First-principles data

At the ωB97M-V/SMD//B3LYP-D4 level, the third transition state in the aqueous cleavage of the B-N bond of B(OH)2-NHB(NH2)2 (a cluster model of boron nitride) by water (helped by H3PO4) (3 further explicit waters, etchant at 1 mol/L, associative path; at this point: B-N breaks) shows a B-N Wiberg bond order (bond to the leaving group) of 0.32, an intrinsic atomic orbital charge on the central B of 0.91 e and an intrinsic atomic orbital charge on the leaving N of -0.78 e.
At the ωB97M-V/SMD//B3LYP-D4 level, the first transition state in the aqueous cleavage of the B-N bond of B(OH)2-NHBH2 (a cluster model of boron nitride) by F⁻ (3 further explicit waters, etchant at 1 mol/L, associative path; at this point: B-F forms) shows a B-N Wiberg bond order (bond to the leaving group) of 0.83, an intrinsic atomic orbital charge on the central B of 0.89 e, an intrinsic atomic orbital charge on the leaving N of -0.83 e and a B-F Wiberg bond order (forming bond) of 0.25.